Th$_2$YH$_6$ (#164), spin-orbit: if heavy by the bands' velocities (r2SCAN, with PBEsol's spin-orbit correction) => r2SCAN plasma energy including any spin-orbit correction 3.33 eV